DFT results

orthorhombic BiMg2PO6 (Cmcm, #63) | DFT (r2SCAN) | calculated bandgap 4.3 eV